Relaxed structures from a DFT study of interstitial O near the interface of Al2O3 on Al0.25Ga0.75N(0001)

They can include metastable forms and reference structures, such as a clean host or a free molecule. Learned potentials proposed many of the starting structures, and made any amorphous part.

A periodic cell (Al71Ga56H4N75O80, charge +2, net moment 2 μB), relaxed in HSE06:
286
Lattice="11.4785 0 0 -0.4415 11.47 0 -0.3357 -0.4538 23.5157" pbc="T T T"
N 3.485 0.878 0.033
N 5.577 3.183 0.046
N 0.774 10.076 0.036
N 2.526 4.005 0.11
N 10.941 4.792 0.115
N 7.835 5.493 0.077
N 0.342 1.681 0.195
N 8.718 2.397 0.162
N 4.712 6.28 0.203
N 6.917 8.589 0.191
N 3.955 9.307 0.224
N 6.54 0.155 0.308
N 1.728 7.078 0.275
N 10.027 7.84 0.326
N 9.111 10.919 0.333
Al 5.194 1.459 0.675
Ga 2.162 2.193 0.665
Ga 10.465 3.01 0.744
Ga 7.346 3.72 0.677
Ga 2.547 10.566 0.665
Ga 4.318 4.46 0.752
Ga 1.21 5.255 0.785
Ga 9.562 5.998 0.796
Ga 6.535 6.763 0.772
Al 3.484 7.56 0.825
Ga 0.34 8.34 0.83
Al 5.66 9.831 0.845
Ga 10.95 11.335 0.79
Al 8.281 0.716 0.878
Ga 8.659 9.091 0.892
N 5.178 1.392 2.642
N 2.522 10.58 2.616
N 2.143 2.172 2.683
N 10.511 2.967 2.716
N 7.392 3.727 2.692
N 4.309 4.481 2.733
N 6.515 6.802 2.739
N 3.392 7.538 2.722
N 5.646 9.895 2.748
N 8.231 0.682 2.769
N 1.229 5.298 2.754
N 9.603 6.01 2.761
N 0.373 8.293 2.781
N 8.715 9.094 2.818
N 10.946 11.375 2.753
Al 3.428 0.857 2.997
Al 6.492 0.183 3.328
Ga 0.36 1.698 3.329
Ga 8.725 2.478 3.342
Ga 5.636 3.193 3.298
Ga 2.542 3.986 3.314
Ga 7.825 5.508 3.343
Ga 4.752 6.277 3.337
Ga 3.862 9.337 3.307
Ga 10.938 4.751 3.368
Al 1.67 7.044 3.352
Ga 10.052 7.801 3.365
Ga 6.945 8.581 3.396
Ga 0.79 10.093 3.358
Ga 9.157 10.889 3.379
N 3.308 0.474 4.894
N 6.514 0.196 5.254
N 0.302 1.742 5.337
N 8.771 2.485 5.318
N 5.685 3.272 5.278
N 2.525 4.083 5.305
N 10.918 4.719 5.346
N 7.817 5.575 5.307
N 4.806 6.305 5.308
N 1.653 7.07 5.265
N 10.013 7.84 5.327
N 3.858 9.317 5.281
N 0.777 10.092 5.327
N 9.184 10.851 5.347
N 6.983 8.583 5.358
N 3.481 1.397 5.74
Ga 8.316 0.681 5.928
Ga 7.451 3.792 5.92
Ga 4.335 4.526 5.899
Ga 9.594 6.044 5.923
Al 6.534 6.825 5.908
Ga 3.439 7.531 5.911
Ga 0.3 8.308 5.935
Al 8.729 9.096 5.928
Ga 5.628 9.87 5.919
Al 2.492 10.363 5.941
Ga -0.087 -0.084 5.97
Ga 5.449 1.561 6.045
Ga 1.894 2.47 6.009
Al 10.463 2.985 5.951
Ga 1.182 5.336 5.951
N 4.263 4.489 7.843
N 6.534 6.821 7.8
N 8.761 9.118 7.828
N 2.571 10.616 7.804
N -0.027 -0.017 7.927
N 8.302 0.721 7.891
N 5.22 1.479 7.941
N 10.509 2.925 7.867
N 7.447 3.725 7.876
N 1.246 5.242 7.931
N 9.621 6.031 7.867
N 3.432 7.628 7.866
N 0.349 8.333 7.886
N 5.589 9.897 7.868
O 1.991 2.327 8.003
Ga 4.768 6.317 8.432
Ga 6.971 8.63 8.449
Ga 3.502 0.855 8.54
Al 8.747 2.47 8.48
Ga 5.654 3.292 8.506
Al 2.581 4.067 8.545
Ga 10.898 4.748 8.532
Ga 7.849 5.55 8.487
Ga 1.678 7.08 8.528
Ga 10.057 7.809 8.523
Al 3.88 9.368 8.486
Ga 9.205 10.894 8.516
Ga 6.553 0.18 8.563
Al 0.261 1.701 8.613
Ga 0.798 10.099 8.566
N 4.772 6.293 10.344
N 8.783 2.488 10.355
N 5.612 3.298 10.414
N 2.654 3.998 10.412
N 7.816 5.557 10.428
N 6.944 8.717 10.378
N 3.86 9.432 10.368
N 6.475 0.219 10.503
N 3.367 0.915 10.46
N 0.309 1.703 10.514
N 10.878 4.718 10.491
N 1.698 7.047 10.488
N 10.068 7.777 10.462
N 0.857 10.059 10.509
N 9.227 10.898 10.454
Ga 1.228 5.228 10.925
Ga 7.42 3.742 10.954
Al 4.393 4.586 11.029
Ga 6.509 6.885 10.98
Ga 3.5 7.613 10.994
Ga 8.752 9.121 11.023
Al 5.602 9.917 11.02
Ga 8.302 0.706 11.091
Ga 5.141 1.535 11.06
Ga 2.086 2.251 11.109
Al 10.455 2.958 11.078
Al 2.557 10.608 11.126
Ga -0.057 -0.181 11.218
Ga 9.54 6.035 11.2
Ga 0.341 8.267 11.175
H 8.368 0.72 12.624
O 1.174 5.006 12.738
O 6.611 7.375 12.733
O 5.326 9.925 12.747
O 4.724 2.036 12.849
O 7.335 3.362 12.765
O 4.746 4.779 12.778
O 3.888 7.496 12.783
O 9.083 8.964 12.834
O 10.403 2.992 12.886
O 2.594 10.804 12.901
O 1.876 2.442 13.001
O 9.005 6.119 13.017
O -0.232 10.728 13
O 0.245 7.874 13.056
Al 8.168 7.657 13.582
Al 5.69 3.386 13.656
Al 0.497 3.596 13.701
Al 5.335 8.315 13.72
Al 8.75 2.852 13.781
Al 4.005 6.062 13.819
Al 0.847 6.382 13.817
Al 4.156 10.755 13.86
Al 3.318 2.164 14.009
Al 10.582 9.189 13.98
Al 1.14 11.153 14.212
O 8.7 1.277 14.635
O -0.358 5.333 14.591
O 2.425 6.18 14.663
O 5.554 0.419 14.825
Al 9.339 5.707 14.813
O 6.98 8.576 14.766
O 4.162 3.522 14.858
O 5.12 6.801 14.923
O 4.246 9.32 14.88
O 3.114 0.667 14.988
O 9.617 7.604 14.992
O 0.45 0.799 15.085
O 6.713 2.914 15.091
O 9.034 3.96 15.068
O 0.746 9.639 15.127
O 9.486 10.198 15.13
Al 10.175 0.45 15.284
O 0.862 3.353 15.419
Al 7.058 1.086 15.455
O 7.532 5.861 15.534
Al 8.016 9.553 15.861
Al 6.526 7.249 16.024
Al 7.508 4.148 16.196
Al -0.112 4.745 16.344
Al 4.533 0.755 16.371
Al 2.366 6.356 16.435
O 7.281 11.021 16.424
Al 0.555 1.936 16.577
Al 4.354 3.857 16.603
Al 4.038 9.034 16.57
O 2.525 8.105 16.745
O 10.318 1.296 16.797
O 9.756 5.692 16.82
O 0.738 6.168 16.843
Al 0.991 9.103 16.782
Al 9.656 7.472 16.921
O 6.16 1.343 17.049
O 7.998 8.173 16.985
O 3.814 2.26 17.134
O 5.932 4.421 17.232
O 5.318 7.952 17.233
O 3.262 5.107 17.3
O 10.807 8.782 17.311
O 3.958 10.664 17.31
O -0.196 3.423 17.569
O 8.495 3.712 17.678
Al 7.168 0.295 17.948
O 1.518 1.337 18.018
Al 9.611 2.393 17.969
O 1.567 9.806 18.367
Al 9.08 5.249 18.569
O 8.488 1.115 18.666
Al 3.247 2.228 18.807
O 9.727 7.106 18.867
Al 5.07 7.583 18.953
Al 10.275 9.218 18.98
Al 1.519 -0.087 19.108
Al 5.886 4.547 19.052
O 5.901 10.711 19.098
O 2.105 3.591 19.243
Al 2.924 5.223 19.248
O 8.68 10.026 19.225
Al 4.087 10.572 19.219
O -0.634 10.927 19.194
O 4.647 5.92 19.308
O 3.744 8.732 19.283
Al 0.276 3.361 19.35
O 1.675 6.562 19.351
O 3.396 0.525 19.485
O 10.555 2.065 19.493
O 4.781 3.192 19.528
O 10.636 4.839 19.523
Al 1.942 8.365 19.521
Al 9.844 0.396 19.574
O 7.523 5.12 19.58
Al -0.187 6.574 19.703
Al 7.105 9.608 19.731
O 6.496 8.015 19.812
O 0.112 8.432 19.959
O 1.58 -0.35 21.025
O 6.7 1.985 21.236
O 0.537 3.521 21.231
O 3.037 5.047 21.176
O 3.983 10.53 21.197
O 9.285 0.527 21.303
O 2.041 8.582 21.342
O 3.404 2.198 21.442
Al 5.217 2.851 21.391
O 5.787 4.666 21.424
Al 3.181 0.371 21.525
O 8.918 3.76 21.485
Al 7.579 5.038 21.505
O 10.81 6.29 21.468
O 7.22 9.674 21.505
O 8.006 6.832 21.613
O 4.827 7.543 21.594
O 10 9.189 21.617
Al 0.456 9.506 21.6
Al 2.236 3.558 21.727
Al 10.578 4.464 21.696
Al 6.62 7.986 21.749
Al 8.32 2.032 21.771
Al 4.468 5.803 21.843
Al 3.674 8.906 21.866
Al 9.613 7.455 22.01
Al 8.734 10.39 22.022
H -0.02 1.205 22.69
H 6.25 -0.333 22.8
H 1.361 6.647 22.771

A periodic cell (Al71Ga56H4N75O80, charge +1, net moment 1 μB), relaxed in HSE06:
286
Lattice="11.4785 0 0 -0.4415 11.47 0 -0.3357 -0.4538 23.5157" pbc="T T T"
N 3.493 0.886 0.032
N 5.577 3.18 0.048
N 2.525 3.996 0.132
N 10.945 4.799 0.11
N 7.84 5.496 0.07
N 0.803 10.093 0.065
N 0.362 1.688 0.221
N 8.724 2.401 0.151
N 4.711 6.285 0.206
N 6.924 8.589 0.186
N 3.951 9.323 0.249
N 6.545 0.157 0.313
N 1.733 7.084 0.28
N 10.04 7.846 0.325
N 9.124 10.921 0.325
Al 5.19 1.455 0.708
Ga 2.187 2.18 0.732
Ga 10.471 3.016 0.742
Ga 7.347 3.721 0.676
Ga 2.571 10.611 0.744
Ga 4.32 4.462 0.762
Ga 1.213 5.26 0.794
Ga 9.567 6.004 0.799
Ga 6.537 6.763 0.774
Al 3.487 7.568 0.839
Ga 0.353 8.355 0.845
Ga 10.96 11.34 0.803
Al 8.293 0.718 0.869
Ga 8.668 9.095 0.892
Al 5.669 9.829 0.851
N 8.262 0.682 2.749
N 5.201 1.383 2.66
N 10.503 2.985 2.702
N 7.389 3.73 2.684
N 4.305 4.482 2.733
N 6.516 6.796 2.735
N 3.398 7.547 2.729
N 5.667 9.88 2.742
N 2.566 10.651 2.714
N 2.158 2.166 2.751
N 1.223 5.315 2.754
N 9.603 6.023 2.76
N 0.39 8.32 2.79
N 8.726 9.095 2.813
N 10.959 11.379 2.756
Al 6.535 0.163 3.315
Al 3.479 0.911 3.26
Ga 0.339 1.71 3.337
Ga 8.721 2.479 3.338
Ga 5.635 3.189 3.3
Ga 2.533 4.001 3.329
Ga 7.826 5.505 3.346
Ga 4.752 6.274 3.347
Ga 3.883 9.342 3.336
Ga 10.934 4.761 3.373
Al 1.676 7.059 3.362
Ga 10.068 7.812 3.372
Ga 6.96 8.57 3.399
Ga 0.82 10.123 3.388
Ga 9.177 10.888 3.387
N 6.624 0.12 5.218
N 3.691 0.665 5.187
N 0.172 1.771 5.308
N 8.722 2.484 5.304
N 5.621 3.197 5.271
N 2.485 4.097 5.299
N 10.899 4.731 5.345
N 7.802 5.545 5.306
N 4.799 6.271 5.312
N 1.655 7.088 5.266
N 10.04 7.848 5.329
N 3.888 9.296 5.29
N 0.856 10.155 5.342
N 9.22 10.832 5.347
N 7.009 8.541 5.354
Ga 8.348 0.663 5.926
Ga 5.406 1.403 5.914
Al 10.391 3.007 5.95
Ga 7.387 3.755 5.914
Ga 4.299 4.483 5.899
Ga 9.58 6.052 5.923
Al 6.526 6.796 5.909
Ga 3.444 7.527 5.92
Ga 0.335 8.359 5.936
Al 8.745 9.087 5.929
Ga 5.659 9.834 5.91
Ga -0.06 -0.062 5.973
Ga 1.746 2.524 5.996
Ga 1.161 5.365 5.957
Al 2.599 10.465 5.961
N 2.981 1.203 6.222
N 5.247 1.428 7.84
N 4.23 4.458 7.839
N 6.523 6.798 7.799
N 8.761 9.109 7.828
N 2.589 10.476 7.846
N -0.02 -0.009 7.931
N 8.311 0.704 7.886
N 10.449 2.938 7.862
N 7.414 3.711 7.868
N 1.214 5.276 7.932
N 9.597 6.03 7.866
N 3.438 7.58 7.874
N 0.334 8.333 7.885
N 5.6 9.86 7.859
O 1.822 2.456 8.049
Ga 3.464 0.832 8.311
Ga 4.759 6.273 8.429
Ga 6.974 8.607 8.444
Ga 6.546 0.157 8.524
Al 8.713 2.459 8.473
Ga 5.619 3.233 8.452
Al 2.531 4.075 8.542
Ga 10.876 4.747 8.524
Ga 7.83 5.527 8.48
Ga 1.668 7.088 8.527
Ga 10.053 7.802 8.517
Al 3.896 9.314 8.496
Ga 9.214 10.887 8.51
Al 0.221 1.726 8.613
Ga 0.81 10.092 8.559
N 3.339 0.913 10.337
N 4.765 6.274 10.345
N 8.761 2.475 10.351
N 5.59 3.276 10.375
N 2.636 4.005 10.414
N 7.803 5.538 10.425
N 6.942 8.697 10.376
N 3.867 9.405 10.377
N 6.458 0.201 10.47
N 0.275 1.696 10.519
N 10.861 4.709 10.489
N 1.688 7.043 10.494
N 10.062 7.765 10.461
N 0.843 10.052 10.508
N 9.216 10.887 10.451
Ga 7.39 3.72 10.929
Ga 1.212 5.222 10.922
Ga 5.096 1.511 10.984
Ga 2.076 2.233 11.046
Al 4.378 4.564 11.011
Ga 6.5 6.869 10.974
Ga 3.493 7.597 10.991
Ga 8.747 9.11 11.013
Al 5.6 9.903 11.006
Ga 8.278 0.691 11.073
Al 10.432 2.95 11.073
Al 2.557 10.621 11.066
Ga -0.067 -0.184 11.206
Ga 9.525 6.023 11.19
Ga 0.335 8.266 11.169
H 8.328 0.7 12.609
O 1.151 4.991 12.738
O 6.601 7.359 12.732
O 5.337 9.915 12.739
O 4.714 2.013 12.807
O 7.323 3.356 12.75
O 4.736 4.76 12.767
O 3.882 7.483 12.783
O 9.074 8.96 12.83
O 10.39 2.985 12.885
O 2.602 10.827 12.857
O 1.869 2.419 12.97
O 8.997 6.115 13.017
O -0.241 10.721 12.996
O 0.237 7.87 13.059
Al 5.68 3.361 13.629
Al 8.159 7.652 13.572
Al 0.504 3.559 13.676
Al 5.326 8.307 13.708
Al 8.736 2.852 13.771
Al 4.001 6.048 13.809
Al 0.837 6.371 13.809
Al 4.155 10.752 13.829
Al 3.316 2.14 13.968
Al 10.576 9.187 13.966
Al 1.138 11.152 14.19
O 8.696 1.274 14.627
O -0.37 5.351 14.605
O 2.418 6.166 14.656
O 5.547 0.416 14.809
O 4.157 3.488 14.841
Al 9.331 5.708 14.809
O 6.971 8.568 14.762
O 5.109 6.792 14.922
O 4.235 9.321 14.864
O 3.107 0.657 14.973
O 9.599 7.605 14.994
O 0.446 0.8 15.069
O 6.708 2.906 15.076
O 9.023 3.959 15.062
O 0.751 9.644 15.122
O 9.484 10.196 15.124
Al 10.173 0.448 15.267
Al 7.052 1.079 15.44
O 0.85 3.349 15.403
O 7.524 5.857 15.54
Al 8.014 9.545 15.85
Al 6.517 7.245 16.018
Al 7.501 4.139 16.187
Al -0.116 4.742 16.335
Al 4.524 0.748 16.354
Al 2.364 6.346 16.428
O 7.274 11.011 16.411
Al 0.553 1.932 16.564
Al 4.35 3.843 16.585
Al 4.032 9.031 16.554
O 2.52 8.099 16.734
O 10.316 1.288 16.785
O 9.75 5.692 16.823
Al 0.993 9.106 16.775
O 0.744 6.146 16.864
Al 9.648 7.472 16.919
O 6.156 1.335 17.035
O 7.991 8.175 16.986
O 3.812 2.25 17.13
O 5.927 4.405 17.225
O 5.311 7.952 17.227
O 3.27 5.1 17.287
O 10.809 8.777 17.305
O 3.957 10.66 17.301
O -0.202 3.415 17.558
O 8.492 3.705 17.671
Al 7.165 0.287 17.934
O 1.513 1.33 18.008
Al 9.611 2.387 17.957
O 1.567 9.804 18.363
Al 9.079 5.244 18.562
O 8.489 1.105 18.651
Al 3.251 2.227 18.806
O 9.728 7.109 18.866
Al 5.064 7.585 18.948
Al 5.883 4.543 19.045
Al 10.283 9.215 18.978
Al 1.523 -0.087 19.106
O 5.902 10.706 19.092
O 2.103 3.589 19.222
Al 2.925 5.215 19.246
O 8.686 10.019 19.224
Al 4.084 10.569 19.215
O -0.631 10.926 19.189
Al 0.276 3.36 19.341
O 4.645 5.919 19.302
O 3.74 8.732 19.274
O 1.684 6.56 19.357
O 3.395 0.523 19.477
O 10.552 2.064 19.484
O 4.778 3.193 19.528
O 10.639 4.838 19.511
Al 1.943 8.364 19.526
Al 9.845 0.393 19.567
O 7.52 5.119 19.573
Al -0.183 6.573 19.695
Al 7.108 9.605 19.727
O 6.489 8.015 19.812
O 0.118 8.428 19.956
O 1.582 -0.348 21.026
O 6.704 1.998 21.228
O 0.542 3.521 21.226
O 3.039 5.034 21.18
O 3.98 10.53 21.198
O 9.285 0.527 21.293
O 2.043 8.583 21.348
O 3.402 2.199 21.439
Al 5.216 2.854 21.403
O 5.786 4.673 21.424
Al 3.18 0.373 21.546
O 8.924 3.765 21.476
Al 7.581 5.042 21.506
O 10.814 6.288 21.46
O 7.233 9.67 21.5
O 8.014 6.837 21.607
O 4.82 7.551 21.602
O 10.023 9.193 21.626
Al 0.472 9.515 21.625
Al 10.584 4.465 21.698
Al 8.323 2.037 21.766
Al 2.234 3.55 21.752
Al 6.622 7.987 21.752
Al 4.464 5.806 21.85
Al 3.668 8.916 21.893
Al 9.623 7.457 22.011
Al 8.747 10.391 22.018
H 0.03 1.216 22.716
H 6.243 -0.324 22.804
H 1.365 6.657 22.776

A periodic cell (Al71Ga56H4N75O80), relaxed in HSE06:
286
Lattice="11.4785 0 0 -0.4415 11.47 0 -0.3357 -0.4538 23.5157" pbc="T T T"
N 3.489 0.884 0.01
N 5.581 3.176 0.018
N 8.716 2.396 0.147
N 2.528 4.003 0.109
N 10.937 4.797 0.093
N 7.838 5.494 0.069
N 0.796 10.089 0.054
N 0.35 1.683 0.19
N 4.714 6.298 0.184
N 6.92 8.594 0.187
N 3.949 9.33 0.249
N 6.537 0.161 0.309
N 1.735 7.094 0.256
N 10.037 7.845 0.326
N 9.107 10.92 0.323
Al 5.18 1.458 0.706
Ga 2.178 2.18 0.699
Ga 10.467 3.013 0.732
Ga 7.347 3.718 0.684
Ga 4.333 4.471 0.729
Ga 2.562 10.617 0.743
Ga 1.207 5.271 0.761
Ga 9.567 6.001 0.804
Ga 6.536 6.766 0.777
Al 3.486 7.572 0.835
Ga 0.352 8.352 0.846
Ga 10.949 11.335 0.788
Al 8.28 0.718 0.88
Ga 8.664 9.092 0.9
Al 5.665 9.837 0.858
N 5.18 1.396 2.646
N 2.147 2.176 2.686
N 10.501 2.978 2.685
N 7.394 3.724 2.686
N 4.343 4.501 2.675
N 1.215 5.33 2.705
N 6.523 6.801 2.733
N 3.395 7.554 2.722
N 5.659 9.892 2.744
N 2.544 10.656 2.703
N 10.936 11.362 2.728
N 8.238 0.683 2.76
N 9.607 6.011 2.761
N 0.386 8.309 2.786
N 8.721 9.088 2.817
Ga 2.56 4.037 3.225
Al 6.498 0.184 3.337
Al 3.458 0.918 3.271
Ga 0.331 1.689 3.295
Ga 5.634 3.195 3.311
Ga 4.755 6.284 3.346
Ga 3.867 9.358 3.334
Ga 8.729 2.477 3.354
Ga 10.95 4.748 3.371
Ga 7.828 5.501 3.356
Al 1.675 7.05 3.366
Ga 10.064 7.802 3.382
Ga 6.949 8.578 3.405
Ga 0.798 10.115 3.384
Ga 9.156 10.886 3.392
N 2.559 4.036 5.133
N 6.505 0.183 5.244
N 3.398 0.946 5.178
N 0.337 1.719 5.259
N 8.793 2.472 5.318
N 5.64 3.213 5.275
N 10.937 4.694 5.338
N 7.812 5.536 5.312
N 4.798 6.309 5.304
N 1.661 7.036 5.269
N 10.03 7.826 5.335
N 3.863 9.361 5.281
N 0.777 10.116 5.327
N 9.166 10.84 5.348
N 6.989 8.558 5.356
Al 2.11 2.255 5.524
Ga 8.276 0.679 5.925
Ga 5.152 1.438 5.901
Al 10.529 2.942 5.948
Ga 7.413 3.727 5.917
Ga 4.299 4.5 5.88
Ga 1.242 5.237 5.941
Ga 9.609 6.011 5.923
Al 6.53 6.799 5.909
Ga 3.428 7.569 5.913
Ga 0.34 8.316 5.94
Al 8.734 9.078 5.93
Ga 5.635 9.864 5.915
Ga 2.543 10.644 5.925
Ga 11.384 -0.069 5.962
O 2.207 2.775 7.183
N 4.277 4.505 7.837
N 6.536 6.799 7.799
N 8.744 9.077 7.828
N -0.089 -0.077 7.927
N 8.273 0.697 7.889
N 5.13 1.432 7.863
N 10.506 2.877 7.871
N 7.429 3.687 7.873
N 1.251 5.238 7.937
N 9.62 5.991 7.867
N 3.432 7.608 7.87
N 0.342 8.312 7.892
N 5.579 9.868 7.867
N 2.564 10.576 7.881
N 2.008 2.073 8.431
Ga 5.613 3.229 8.449
Ga 4.764 6.291 8.421
Ga 6.955 8.605 8.442
Ga 6.493 0.185 8.508
Al 8.739 2.443 8.465
Al 2.579 3.99 8.516
Ga 10.918 4.703 8.514
Ga 7.84 5.512 8.471
Ga 1.674 7.052 8.517
Ga 10.055 7.776 8.509
Al 3.86 9.346 8.487
Ga 9.169 10.856 8.503
Ga 3.449 0.823 8.64
Ga 0.791 10.084 8.562
Al 0.217 1.617 8.672
N 4.776 6.277 10.344
N 8.774 2.464 10.352
N 5.599 3.261 10.39
N 2.666 4.014 10.446
N 7.81 5.529 10.422
N 6.934 8.691 10.378
N 3.851 9.399 10.385
N 6.461 0.198 10.473
N 10.877 4.685 10.49
N 1.689 7.03 10.495
N 10.057 7.748 10.459
N 0.841 10.038 10.53
N 9.208 10.867 10.453
N 3.389 0.856 10.589
N 0.264 1.648 10.596
Ga 7.401 3.709 10.927
Ga 1.232 5.204 10.918
Al 4.392 4.566 11.012
Ga 6.506 6.862 10.967
Ga 3.495 7.582 10.987
Ga 8.742 9.093 11.007
Al 5.591 9.899 11
Ga 8.282 0.677 11.063
Ga 5.139 1.508 11.077
Ga 2.086 2.236 11.069
Al 10.441 2.93 11.087
Ga -0.078 -0.206 11.234
Ga 9.536 6 11.181
Ga 0.332 8.246 11.161
Al 2.548 10.569 11.165
H 8.324 0.707 12.603
O 1.134 4.989 12.746
O 6.603 7.346 12.732
O 5.326 9.9 12.741
O 7.34 3.369 12.763
O 4.755 4.766 12.774
O 3.876 7.467 12.79
O 9.07 8.953 12.831
O 4.755 2.028 12.883
O 10.395 2.987 12.905
O 1.885 2.433 13.01
O 9.003 6.109 13.019
O -0.25 10.71 13.026
O 2.578 10.741 12.959
O 0.231 7.869 13.064
Al 5.7 3.393 13.649
Al 8.158 7.644 13.567
Al 0.519 3.547 13.681
Al 5.324 8.282 13.706
Al 8.749 2.853 13.778
Al 3.993 6.031 13.82
Al 0.83 6.37 13.807
Al 4.165 10.719 13.858
Al 3.331 2.166 14.004
Al 10.571 9.18 13.967
Al 1.141 11.137 14.216
O 8.693 1.274 14.634
O -0.372 5.376 14.632
O 2.407 6.164 14.669
O 5.55 0.388 14.831
Al 9.329 5.707 14.809
O 6.969 8.556 14.764
O 4.156 3.537 14.866
O 5.11 6.772 14.927
O 4.253 9.291 14.886
O 3.108 0.689 15.011
O 9.589 7.604 15.003
O 0.446 0.794 15.082
O 6.705 2.909 15.098
O 9.029 3.957 15.078
O 0.746 9.637 15.148
O 9.478 10.19 15.131
Al 10.171 0.441 15.271
Al 7.049 1.077 15.446
O 0.836 3.353 15.416
O 7.524 5.85 15.546
Al 8.008 9.538 15.85
Al 6.512 7.236 16.019
Al 7.506 4.139 16.203
Al -0.126 4.741 16.345
Al 4.517 0.749 16.365
Al 2.353 6.339 16.439
O 7.273 11.006 16.416
Al 0.548 1.929 16.569
Al 4.358 3.856 16.608
Al 4.029 9.019 16.573
O 2.513 8.09 16.75
O 10.31 1.284 16.789
O 9.742 5.694 16.843
Al 0.987 9.099 16.792
O 0.744 6.125 16.907
Al 9.639 7.472 16.924
O 6.154 1.331 17.044
O 7.983 8.173 16.994
O 3.819 2.261 17.148
O 5.935 4.415 17.248
O 5.31 7.937 17.234
O 3.274 5.11 17.308
O 10.805 8.769 17.317
O 3.952 10.654 17.306
O -0.212 3.41 17.566
O 8.491 3.702 17.686
Al 7.165 0.283 17.937
O 1.504 1.33 18.012
Al 9.61 2.383 17.963
O 1.566 9.803 18.371
Al 9.078 5.244 18.573
O 8.487 1.101 18.655
Al 3.264 2.233 18.825
O 9.725 7.118 18.882
Al 5.066 7.582 18.956
Al 10.274 9.203 18.991
Al 1.517 -0.087 19.107
Al 5.888 4.547 19.07
O 5.9 10.701 19.091
O 2.102 3.589 19.227
Al 2.923 5.219 19.249
O 8.68 10.018 19.222
Al 4.082 10.568 19.216
O -0.636 10.918 19.191
Al 0.275 3.355 19.342
O 4.646 5.921 19.322
O 3.741 8.731 19.267
O 1.685 6.563 19.371
O 3.395 0.522 19.474
O 10.551 2.057 19.49
O 4.781 3.194 19.536
O 10.637 4.838 19.517
Al 1.945 8.366 19.532
Al 9.842 0.386 19.568
O 7.526 5.126 19.583
Al -0.182 6.573 19.698
Al 7.105 9.601 19.726
O 6.496 8.009 19.811
O 0.121 8.429 19.964
O 1.58 -0.348 21.02
O 6.705 1.99 21.209
O 0.538 3.52 21.22
O 3.039 5.037 21.173
O 3.981 10.53 21.189
O 9.281 0.523 21.292
O 2.048 8.589 21.348
O 3.397 2.197 21.423
Al 5.221 2.848 21.417
O 5.789 4.674 21.415
Al 3.178 0.371 21.541
O 8.918 3.76 21.471
Al 7.582 5.043 21.519
O 10.81 6.29 21.459
O 7.222 9.674 21.497
O 8.01 6.84 21.612
O 4.82 7.562 21.592
O 10.011 9.193 21.618
Al 0.47 9.514 21.623
Al 2.233 3.552 21.738
Al 10.577 4.464 21.689
Al 8.318 2.032 21.766
Al 4.466 5.815 21.832
Al 6.62 7.99 21.758
Al 3.67 8.923 21.899
Al 9.62 7.457 22.015
Al 8.735 10.39 22.021
H 0.005 1.208 22.686
H 6.239 -0.32 22.801
H 1.374 6.683 22.754
